Computed values

glassy InGaZnO<sub>4</sub>, Ga atom (bonded to 4 O; 3.03 Å from the defect) at interstitial H (charge -1; as H on metal; nearest metals In at 1.8 Å, In at 2.0 Å, Ga at 3.0 Å, Ga at 3.0 Å and In at 3.1 Å) / HSE06 on r2SCAN geometries (remark: such values missed their lab check; a learned potential made the glass; usually not the lowest form at this charge; includes a lasting rearrangement of the glass) / nuclear quadrupole coupling constant C_Q of ⁷¹Ga 16.8 MHz
the gas-phase dissociative electron attachment e⁻ + PbS2 → PbS + S⁻ / CCSD(T)//ωB97X-D3(BJ) (remark: not checked against measurements) / thermodynamic energy threshold E<sub>thr</sub> at 0 K -0.33 eV
Cl_Si substitutional defect at the (101) twin boundary in C54-type TiSi<sub>2</sub>, one solute per 0.80 nm² of boundary, lattice parameters ordered a < b < c / DFT-r2SCAN (remark: not checked against measurements; the host has moments that may be an artifact) / Rice-Wang strengthening energy per solute atom (positive = strengthening, negative = embrittling), solute in its most stable site on either fracture surface -3.86 eV / Δ(2γ_int), solute at its most stable site on either fracture surface -0.77 J m-2 / energy to transfer the solute from a substitutional site in bulk TiSi<sub>2</sub> to its most stable site on either fracture surface -3.81 eV
reaction TaCl<sub>5</sub>(AsH<sub>3</sub>)(g) + e⁻ → TaCl<sub>4</sub>(AsH<sub>3</sub>)⁻(g) + Cl(g) / ωB97M-V//ωB97X-D3(BJ) (remark: not checked against measurements) / thermodynamic energy threshold E<sub>thr</sub> at 0 K 1.55 eV
the gas-phase dissociative electron attachment e⁻ + GaCl(OH)2 → GaCl(OH)⁻ + OH / r2SCAN-D4//ωB97X-D3(BJ) (remark: not checked against measurements) / thermodynamic energy threshold E<sub>thr</sub> at 0 K 1.57 eV
gas-phase ion-pair formation e⁻ + CH3C≡CH → CH3CC⁺ (rearranged) + H⁻ + e⁻, parent molecule: propyne / PBE0-D3(BJ)//ωB97X-D3(BJ) (remark: not checked against measurements) / thermodynamic energy threshold E<sub>thr</sub> at 0 K 13.67 eV
4H-SiC in P6<sub>3</sub>mc, molybdenum interstitial (Mo<sub>i</sub>), 4H phase, neutral defects at a density of 1×10^20 cm^-3 / HSE06 (partly with r2SCAN force constants) + T-matrix and Boltzmann transport (remark: the same calculation in r2SCAN missed its lab check; from a small supercell, whose images affect the defect strongly) / κ<sub>lat</sub> perpendicular to c at 300 K 158 W/m·K / phonon thermal conductivity parallel to the c-axis at T = 300 K 144 W/m·K
hydroxylated m-HfO<sub>2</sub>(-111) slab with 2.3 singly coordinated and 2.3 bridge-bonded OH groups per nm² of surface, Mo atom (bonded to O and 4 Cl, and to O of the surface) of intact adsorbed MoOCl4, surface coverage 0.76 nm⁻² / r2SCAN on r2SCAN+rVV10 geometries (remark: partly dissociated, with a bond stretched by over 18%; a bond of the surface opens; less sure, as electrons probably drifted into a level that the hole pulls down) / final-state Bader charge of Mo, including the core-hole charge 2.12 e / core-hole-induced increase in the adsorbate's Bader electron count (overestimates CT) 0.58